Crystal; System; Method; Remark; Result
am-InGaZnO4; "O atom (bonded to 2 Ga and 1 Zn; 2.94 Å from the defect) at an O vacancy (charge +2; the missing O was bonded to 2 In and 1 Ga; nearest metals In at 2.3 Å, In at 2.5 Å, Ga at 3.0 Å, In at 3.2 Å and Ga at 3.4 Å)"; LAK on r2SCAN geometries; "such values missed their lab check; a learned potential made the glass"; quadrupole coupling C_Q of ¹⁷O 4.29 MHz
methyl-terminated amorphous SiO2 with residual OH (2.8 Si-CH3 and 1.4 OH per nm²), a model of SiOCH; trichloro(cyclopentadienyl)hafnium adsorbed, at a gas pressure of 10 Pa, in a 1.45 nm² simulation cell; transition-state theory on HSE06-D3(BJ)//r2SCAN+rVV10; "not checked against measurements; one patch of a glass that a learned potential made; the slab may have a lower form"; log10 of the equilibrium fractional coverage by the intact molecule, ignoring reactions (250 °C) -6.9